Calculated properties

amorphous SiO2 with 4.1 F atoms/nm², C atom (in C3H6O; bonded to O and 2 C, and to O of the surface) of reacted acetone (inserted into a surface Si-O bond), surface concentration Γ = 0.69 nm⁻² by PBEsol ΔSCF on r2SCAN+rVV10 geometries (remark: not checked against measurements; one small patch, and a learned potential made the glass; the surface is metastable, as it has a lower form; other products may be lower) → core-level C 1s binding-energy shift (relative to C bonded to O and 2 C in gaseous acetone) 0.71 eV